compound, system, method, remark, result
"bond-breaking step CH₃CH₂OH* → CH₂CH₂OH* + H* on bromine-precovered molybdenum (110), 5.3 Br nm⁻²", 1.12 nm² surface supercell, rev-vdW-DF2, -, "length of the breaking C-H bond in the transition state 1.54 angstrom; absolute value of the transition-state imaginary frequency, frozen slab 965 1/cm; Bader charge on the adsorbate in the transition state (net) -0.39 e; E_ZPE(TS) − E_ZPE(IS) -0.15 eV"
reaction iPr-dad* → CH3CH(CH3)NCHCHNC(CH3)CH3* + H* on Al/Ni-terminated NiAl(110), "iPr-dad: 1,4-diisopropyl-1,4-diazabutadiene", rev-vdW-DF2, -, "length of the breaking C-H bond in the transition state 1.78 angstrom; absolute value of the transition-state imaginary frequency, frozen slab 428 1/cm; Bader charge on the adsorbate in the transition state (net) -1.35 e; E_ZPE(TS) − E_ZPE(IS) -0.19 eV"
reaction of adsorbed cyclo[CCH(O)CHCHCHCH] with adsorbed O to adsorbed cyclo[CCCH(O)CHCHCH] and OH on Rh(211), -, rev-vdW-DF2, -, "length of the breaking C-H bond in the transition state 1.42 angstrom; TS H···O distance (bond formation) 1.30 angstrom; absolute value of the transition-state imaginary frequency, frozen slab 1621 1/cm; Bader charge on the adsorbate in the transition state (net) -1.35 e; E_ZPE(TS) − E_ZPE(IS) -0.16 eV"
the reaction Ti(N(CH3)2)* → Ti(CH3NCH2)* + H* on Al-terminated γ-TiAl(110), -, rev-vdW-DF2, "the barrier may be too low, as DFT didn't follow the whole path", "length of the breaking C-H bond in the transition state 1.61 angstrom; absolute value of the transition-state imaginary frequency, frozen slab 926 1/cm; Bader charge on the adsorbate in the transition state (net) -0.40 e; E_ZPE(TS) − E_ZPE(IS) -0.14 eV"